Y$_{3}$NiAl$_{5}$ in P$\bar{6}$2m, No. 189 was studied in SevenNet-0 (machine-learned potential), where its G$_{H}$ equals 31.37 GPa, its modulus of elasticity (Hill average) equals 82.82 GPa, its elastic stiffness constant C$_{11}$ equals 109.2 GPa, its elastic stiffness constant C$_{12}$ equals 57.22 GPa, its elastic stiffness constant C$_{13}$ equals 59.47 GPa and its elastic stiffness constant C$_{33}$ equals 121.0 GPa.

Within WC, BaPd$_{2}$Cu$_{3}$ in P6/mmm, No. 191 (at the lattice parameters of BaNi$_{2}$Cu$_{3}$) is found to have a density of electronic states g(E) within roughly 0.2 eV on either side of the Fermi level of 0.276 states/eV per atom.